Computed values

GaMe3 adsorbed on TiN(111), with a full layer of F in the places of the next N, adsorbed as the whole molecule, 1.08 per square nanometre / rev-vdW-DF2 (remark: not checked against measurements; an idealized termination) / electronic adsorption energy ΔE_ads, exothermic negative -0.39 eV
the fourth intermediate in the aqueous cleavage of the Si-C bond of SiF3-CH2SiH3 (a cluster model of SiC or SiCO) by NH2O⁻, 3 further explicit waters, etchant at 1 mol/L, associative path; at this point: adduct / ωB97M-V/SMD//B3LYP-D4 / WBI of the Si–C bond to the leaving group 0.68 / intrinsic atomic orbital partial charge on the central silicon atom 1.82 e / intrinsic atomic orbital (IAO) charge of the departing carbon -1.09 e
SiO2/4H-SiC(11-20), O atom (bonded to 1 H at 0.98 Å and 1 Si at 1.64 Å with an angle of 112°; bonded to the added H; 1.5 Å into the amorphous SiO2 from the interface) at an O vacancy with added H (charge -1; 0.8 Å into the amorphous SiO2 from the interface) in a stack / DFT-HSE06 (remark: one small model of the interface; its carriers may lie in a trap of the stack's own; the passivant doesn't stay bonded at the defect) / IAO partial charge on O in the ground state -0.85 e
non-crystalline In-Ga oxide of metal composition In:Ga = 1:5, O atom (bonded to 3 Ga; 3.26 Å from the defect) at an O vacancy (charge +2; the missing O was bonded to 1 In and 2 Ga; nearest metals In at 2.3 Å, Ga at 2.5 Å, Ga at 2.9 Å, Ga at 3.1 Å and Ga at 3.3 Å) / DFT-r2SCAN (remark: such values missed their lab check; a learned potential made the glass; includes a lasting rearrangement of the glass) / nuclear quadrupole coupling constant C_Q of ¹⁷O 6.70 MHz / asymmetry parameter η of the electric field gradient tensor 0.63
non-crystalline In-Ga oxide of metal composition In:Ga = 1:1, metal atom (of those within 4 Å) whose 1s level changes most at an O vacancy (charge +2) / DFT-r2SCAN (remark: such values missed their lab check; a learned potential made the glass; some sites include a lasting rearrangement of the glass) / gallium-71 quadrupolar coupling magnitude C_Q averaged across 11 sites where the atom is gallium 21.6 MHz / smallest magnitude of the ⁷¹Ga quadrupole coupling constant C_Q over 11 sites where the metal is Ga 7.8 MHz / largest absolute ⁷¹Ga NQCC (C_Q) across 11 sites where that atom is Ga 35.8 MHz / standard deviation (1σ) of the magnitude of the ⁷¹Ga quadrupolar coupling constant C_Q over 11 sites where that atom is Ga 9.4 MHz / mean absolute quadrupolar coupling constant C_Q (e²qQ/h) of ⁷¹Ga over the 5 sites with 4 O neighbours 26.3 MHz / mean absolute quadrupolar coupling constant C_Q (e²qQ/h) of ⁷¹Ga over the 6 sites with 5 O neighbours 17.6 MHz
gas-phase dissociative electron attachment e⁻ + InCl2(hfac) → InCl(hfac) + Cl⁻, hfac: hexafluoroacetylacetonato / PBE0-D3(BJ)//ωB97X-D3(BJ) (remark: not checked against measurements) / 0 K thermochemical limit for the reaction 0.27 eV
CH3CH(CH3)OH(ads) on CH2CHCHCH2-precovered Mo(110) with a CH2CHCHCH2 areal density of 1.8 × 10^14 cm⁻², lateral cell area: 1.12 nm² / RPBE//rev-vdW-DF2 (remark: the same calculation in rev-vdW-DF2 missed its lab check on clean surfaces; the layer has a lower arrangement that the search missed) / adsorbate binding energy (negative = attractive) 0.18 eV / ΔE_ads relative to the clean surface (positive = weaker adsorption) 0.31 eV
rhombohedral Bi2Se3 (space group R-3m), Pb on Bi's site, with the pure elements as reservoirs / rev-vdW-DF2 with HSE06 band edges (remark: not checked against measurements) / defect formation enthalpy with the Fermi energy at midgap 0.13 eV / ground-state defect charge for EF − EV = Eg/2 -1 e
amorphous oxide with a metal composition of In:Ga:Zn = 3:1:1, O atom (bonded to 4 In at 2.05 to 2.31 Å), quenched structure 5, no defects / r²SCAN with semicore states (remark: such values missed their lab check; a learned potential made the glass) / nuclear quadrupole coupling constant C_Q of ¹⁷O 2.06 MHz
hafnium oxide (space group Pca2_1), N_O, O site with 3 Hf ligands, mean bond length 2.10 Å, net spin moment 1 μB when the charge is +2 and 0 μB when it is +1, metastable geometry at charge +1 / DD-r²SCAN / mass-weighted structural difference ΔQ = (Σ mi ΔR_i²)^½ between charge states +2 and +1 2.77 amu^½ Å / largest atom displacement on changing charge state, +2/+1 0.21 angstrom
adsorbate-free β-Ga2O3(010), Cl atom (bonded to Hf, and to Ga of the surface) of intact adsorbed HfCl4, at a coverage of 0.73/nm² / r²SCAN+rVV10 (remark: the surface is metastable, as it has a lower form; at best metastable, as a reacted form is lower; a bond of the surface opens) / Cl–Hf bond length 2.68 angstrom / d(Cl–Ga_surf) 2.27 angstrom / Δz above the uppermost heavy atom of the adsorbate-free surface 2.1 angstrom
polar orthorhombic (Pca21) HfO2 with Al on 12.5% of the cation sites and Mo on 6.25% of the cation sites, cell and ions relaxed to zero stress, single Hf26Al4Mo2O64 SQS cell / DFT-PBEsol (remark: not checked against measurements) / a-axis lattice parameter 5.249 angstrom / b 4.972 angstrom / lattice parameter c 5.011 angstrom